Computed values

bare α-Al2O3(0001), surface Al atom (bonded to 5 O; 1.5 Å below the adsorbate-free surface's top heavy atom; one of 2 alike) beside reacted WCl6 (split into Cl5OW (with O from the slab, on Al) and Cl (on Al)), coverage 0.73 per nm² by HSE06 ΔSCF on r2SCAN+rVV10 geometries (remark: its lab check passed, but had no case like this; its calibration, in a metal, may not carry over; other products may be lower) => core-level Al 2p3/2 binding energy (from the vacuum level of the adsorbate-free surface, calibrated to one measured line) 78.59 eV